DFT results

| compound | space group | theory | result |
|---|---|---|---|
| hexagonal Tb₂RhSi₃ | P6₃/mmc | r²SCAN | mean Bader basin volume (Tb) 16.6 Å³; mean Bader basin volume (Rh) 22.8 Å³; mean Bader basin volume (Si) 19.5 Å³ |
| La3CTe2 | C2/c | r²SCAN+rVV10 | mean Bader basin volume (La) 24.0 Å³; mean Bader basin volume (C) 24.6 Å³; mean Bader basin volume (Te) 40.6 Å³ |
| Fe2CoPt3 | Cmmm | r²SCAN | mean Bader basin volume (Fe) 10.0 Å³; mean Bader basin volume (Co) 10.2 Å³; mean Bader basin volume (Pt) 17.4 Å³ |
| cubic Ba₂MgRhO₆ | Fm3̄m | r²SCAN | mean Bader basin volume (Ba) 20.9 Å³; mean Bader basin volume (Mg) 4.6 Å³; mean Bader basin volume (Rh) 9.4 Å³; mean Bader basin volume (O) 12.5 Å³ |
| trigonal RbSrUBr₆ | P3̄1c | r²SCAN+U | mean Bader basin volume (Rb) 30.9 Å³; mean Bader basin volume (Sr) 19.8 Å³; mean Bader basin volume (U) 23.0 Å³; mean Bader basin volume (Br) 46.3 Å³ |
| cubic ScNiAuZn | F4̄3m | r²SCAN | mean Bader basin volume (Sc) 10.0 Å³; mean Bader basin volume (Ni) 15.8 Å³; mean Bader basin volume (Au) 22.7 Å³; mean Bader basin volume (Zn) 13.3 Å³ |
| orthorhombic La₄CBiTe | Cmcm | r²SCAN+rVV10 | mean Bader basin volume (La) 25.8 Å³; mean Bader basin volume (C) 16.8 Å³; mean Bader basin volume (Bi) 48.2 Å³; mean Bader basin volume (Te) 44.9 Å³ |
| monoclinic Ca₃Au₄Sb₂ | C2/m | r²SCAN | mean Bader basin volume (Ca) 14.2 Å³; mean Bader basin volume (Au) 28.6 Å³; mean Bader basin volume (Sb) 31.6 Å³ |
| Zr6NiSn2 | P-62m | r²SCAN | mean Bader basin volume (Zr) 18.5 Å³; mean Bader basin volume (Ni) 22.3 Å³; mean Bader basin volume (Sn) 30.2 Å³ |
| IrInGa | Pnma | r²SCAN | mean Bader basin volume (Ir) 22.0 Å³; mean Bader basin volume (In) 16.4 Å³; mean Bader basin volume (Ga) 13.0 Å³ |
| Ir2PdSn4 | R-3m | r²SCAN | mean Bader basin volume (Ir) 23.2 Å³; mean Bader basin volume (Pd) 19.9 Å³; mean Bader basin volume (Sn) 19.5 Å³ |
| tetragonal Ba₂Au₃Ga₄Sn | P4̄m2 | r²SCAN | mean Bader basin volume (Ba) 25.8 Å³; mean Bader basin volume (Au) 27.7 Å³; mean Bader basin volume (Ga) 18.4 Å³; mean Bader basin volume (Sn) 26.2 Å³ |
| orthorhombic Ba₂Cu₃Zn | Fmmm | r²SCAN | mean Bader basin volume (Ba) 28.7 Å³; mean Bader basin volume (Cu) 23.8 Å³; mean Bader basin volume (Zn) 24.2 Å³ |
| rhombohedral LaCo₂Ru | R3m | r²SCAN | mean Bader basin volume (La) 23.5 Å³; mean Bader basin volume (Co) 16.1 Å³; mean Bader basin volume (Ru) 21.6 Å³ |
| PdPt4Te8 | R-3m | r²SCAN+rVV10 | mean Bader basin volume (Pd) 19.0 Å³; mean Bader basin volume (Pt) 20.5 Å³; mean Bader basin volume (Te) 29.7 Å³ |
| orthorhombic LaRhSe₃ | Pnma | r²SCAN | mean Bader basin volume (La) 20.9 Å³; mean Bader basin volume (Rh) 15.8 Å³; mean Bader basin volume (Se) 25.0 Å³ |
| monoclinic Cs₂TiBr₄Cl₂ | C2/m | r²SCAN+rVV10 | mean Bader basin volume (Cs) 36.4 Å³; mean Bader basin volume (Ti) 8.8 Å³; mean Bader basin volume (Br) 35.3 Å³; mean Bader basin volume (Cl) 30.7 Å³ |
| orthorhombic BaRh₂Ge₄S₆ | Pbca | r²SCAN | mean Bader basin volume (Ba) 25.9 Å³; mean Bader basin volume (Rh) 16.8 Å³; mean Bader basin volume (Ge) 14.7 Å³; mean Bader basin volume (S) 23.7 Å³ |
| orthorhombic Sr₃Ga₂Si₃ | Cmcm | r²SCAN | mean Bader basin volume (Sr) 20.5 Å³; mean Bader basin volume (Ga) 24.9 Å³; mean Bader basin volume (Si) 29.6 Å³ |
| rhombohedral Sr₃La₂CoFe₄O₁₅ | R3̄m | r²SCAN+U | mean Bader basin volume (Sr) 15.2 Å³; mean Bader basin volume (La) 17.4 Å³; mean Bader basin volume (Co) 7.0 Å³; mean Bader basin volume (Fe) 6.7 Å³; mean Bader basin volume (O) 11.6 Å³ |
| monoclinic K₂Pd(CO₃)₂ | C2/m | r²SCAN | mean Bader basin volume (K) 19.4 Å³; mean Bader basin volume (Pd) 19.0 Å³; mean Bader basin volume (C) 3.0 Å³; mean Bader basin volume (O) 15.1 Å³ |
| MgHfNi2Bi2 | I-42d | r²SCAN | mean Bader basin volume (Mg) 6.4 Å³; mean Bader basin volume (Hf) 15.6 Å³; mean Bader basin volume (Ni) 18.0 Å³; mean Bader basin volume (Bi) 30.5 Å³ |
| Ca2RhAu3Ge4 | P-4m2 | r²SCAN | mean Bader basin volume (Ca) 14.1 Å³; mean Bader basin volume (Rh) 20.6 Å³; mean Bader basin volume (Au) 25.2 Å³; mean Bader basin volume (Ge) 18.4 Å³ |
| PaO2I | Cmcm | r²SCAN+rVV10 | mean Bader basin volume (Pa) 16.7 Å³; mean Bader basin volume (O) 15.2 Å³; mean Bader basin volume (I) 47.2 Å³ |